* Cr at the Σ7 (321)[-111] symmetric tilt grain boundary in bcc Mo, solute on the Mo site 1.8 Å away from the interface plane, boundary area of 0.93 nm² per solute atom: DFT (r2SCAN) (remark: this method missed its lab check) energy of the segregated solute minus that of the solute on a substitutional site in bulk Mo -0.44 eV
* Au at the Mo(001)/TiN(001) coincidence interface, solute on the most open Mo site, one per 0.79 nm², 8:9 cell match, 45° rotation, TiN strain -0.7% and -0.7%: DFT (r2SCAN) (remark: not checked against measurements; an idealized interface, with no sites tried inside the TiN) energy of the segregated solute minus that of the solute on a substitutional site in bulk Mo -0.42 eV
* Cu at the CSL interface of Mo(110) with two graphene layers, 1.12 nm² per solute atom, 16:22 coincidence of surface unit cells, 6.2° in-plane rotation, strain in graphene of -0.1% and -2.6%: r²SCAN+rVV10 (remark: not checked against measurements; an idealized interface, with no sites tried inside the graphene) segregation energy at the preferred site with respect to the substitutional position in bulk Mo (negative = exothermic) -1.00 eV
* tantalum segregated at the Mo(110)∥Ti(0001) coincidence interface, substitutional Mo site, distance to interface 3.3 Å, area per solute atom 1.05 nm², surface unit cell ratio 15:14, rotation angle 0.4°, Ti strain 1.4% and -0.6%: DFT (r2SCAN) (remark: not checked against measurements; an idealized interface, with no sites tried inside the Ti; the partner has distorted) energy of the segregated solute minus that of the solute on a substitutional site in bulk Mo 0.12 eV